DFT results

AlN(10-10) with one NH2 adsorbed at each top-layer Al site and one H at each top-layer N site, surface N atom (bonded to 2 H and Al, and to Zr of the adsorbate; donating an H bond to N; 0.1 Å above the adsorbate-free surface's top heavy atom) beside the adsorbed product of the step N-H* + ZrCp(NMe2)3 → N-Zr(C5H5)(NMe2)2* + HNMe2, coverage 1.08 per nm² by PBEsol ΔSCF on r2SCAN+rVV10 geometries (remark: its lab check passed, but had no case like this; the product may have lower forms) → BE(N 1s) relative to E_vac of the surface prior to adsorption (single-line experimental calibration) 402.03 eV, ΔE_B(N 1s) relative to the substrate line 1.09 eV
clean β-Si3N4(0001) surface, surface N atom (bonded to 2 Si, and to Al of the adsorbate; 0.2 Å below the adsorbate-free surface's top heavy atom) beside intact adsorbed AlEt3, coverage 0.67 per nm² by r2SCAN ΔSCF on r2SCAN+rVV10 geometries (remark: its lab check passed, but had no case like this; the surface is metastable, as it has a lower form; at best metastable, as a reacted form is lower) → BE(N 1s) relative to E_vac of the surface prior to adsorption (single-line experimental calibration) 402.98 eV, ΔE_B(N 1s) relative to the substrate line 0.35 eV, N 1s BE shift from the substrate line (initial-state part only) 0.35 eV, final-state contribution to the N 1s core-level shift relative to the substrate peak 0.00 eV
hydroxyl-covered monoclinic HfO2(-111) with OH densities of 2.3 nm⁻² (terminal) and 2.3 nm⁻² (bridging), N atom (in C12H30N4W; bonded to 2 C and W, and to Hf of the surface; N-C 1.47 to 1.48 Å, N-W 2.17 Å, N-surface Hf 2.47 Å) of reacted W(NtBu)2(NMe2)2 (turned into C12H31N4OW (with OH from the slab, on Hf and O)), coverage 0.57 per nm² by HSE06 ΔSCF on r2SCAN+rVV10 geometries (remark: its lab check passed, but had no case like this; other products may be lower) → BE(N 1s) relative to E_vac of the surface prior to adsorption (single-line experimental calibration) 403.07 eV
W(110) with half a monolayer of O adsorbed at three-fold hollows in a (2×1) pattern, N atom (in C2H6N; bonded to 2 C, and to 2 W of the surface) of the adsorbed product of the step Hf(NMe2)4 → Hf(NMe2)3* + NMe2*, coverage 0.88 per nm² by r2SCAN ΔSCF on r2SCAN+rVV10 geometries (remark: its lab check passed, but had no case like this; the product may have lower forms) → N 1s core-level binding energy relative to E_F (calibrated against one experimental peak) 398.47 eV